Experiment gives unstrained Ti2O3 (R-3c) a band gap of 0.1 eV. With DFT (PBEsol), we obtain for corundum-type titanium sesquioxide (space group R$\bar{3}$c) (-1.5% uniaxial strain parallel to [1$\bar{1}$00]) a calculated band gap E$_{g}$ of 0.00 eV.

Calculations on Cr2MoS2Se4 (space group P3m1) with rVV10 yield an average volume per atom of 19.8 A^3/atom.

Calculations on monoclinic RbIn$_{2}$GaI$_{4}$ (space group P2/m) with DFT (LDA) yield an average volume per atom of 37.8 A^3/atom.

Calculations on monoclinic C$_{8}$H$_{18}$N$_{2}$O$_{4}$ (space group C2/m) (at a pressure of 4 GPa) with GW (G₀W₀@r2SCAN) yield a calculated band gap E$_{g}$ of 7.83 eV.

With DFT (r2SCAN), we obtain for Pb3SSeTe (space group Imm2) an average volume per atom of 30.3 A^3/atom.

With HSEsol, we obtain for a sheet of ScGeBiTe4 (+3% biaxial strain in its plane) (remark: doubtful) a CBM depth below vacuum of 5.26 eV.

Calculations on tetragonal VNi$_{4}$S$_{4}$ (space group I$\bar{4}$2m) with r2SCAN+rVV10 yield a DOS within ~0.2 eV of E$_{F}$ of 1.008 states/eV per atom.

With MACE-MPA-0 (machine-learned potential), we obtain for monoclinic In$_{2}$AlPAs$_{2}$ (space group Pm) (+1% uniaxial strain parallel to [001]) an E$_{strained}$ − E$_{unstrained}$ of 0.813 meV per atom and a stress along the uniaxial loading direction (positive for tension) of 0.988 GPa.

With r2SCAN+D3(BJ), we obtain for BiSe2 (space group P-1) (at 2 GPa) a conduction-band effective mass of 0.15 m0.

Calculations on CdI2-type hafnium disulphide (-1% uniaxial strain parallel to [0001]) with CHGNet 0.3.0+D3(BJ) (machine-learned potential) yield an average volume per atom of 21.7 A^3/atom.

Calculations on Ba4CdO5 (space group I4/m) with hybrid DFT (HSE06) yield a conduction-band effective mass of 0.40 m0.

Calculations on Ta5Nb3 (space group P4/mmm) with SOGGA yield a DOS within ~0.2 eV of E$_{F}$ of 1.412 states/eV per atom.

With HSE06+BSE, we obtain for monoclinic Rb$_{3}$NbCO$_{8}$ (space group Cm) an exciton binding energy (lowest direct state) of 3.732 eV.

With hybrid DFT (HSE06), we obtain for hexagonal TiNi$_{3}$SiGe (space group P$\bar{6}$m2) (at a pressure of 6 GPa) a DOS within ~0.2 eV of E$_{F}$ of 0.366 states/eV per atom.

Calculations on Mg3Y2O6 (space group R3m) with optPBE-vdW (remark: doubtful: it includes the strain energy of another functional's geometry) yield a formation energy from the elements of -3.20 eV/atom.

With hybrid DFT (HSE06), we obtain for hexagonal LaB$_{4}$C$_{4}$ (space group P$\bar{6}$m2) (remark: doubtful: it includes the strain energy of another functional's geometry) a formation energy from the elements of -0.12 eV/atom.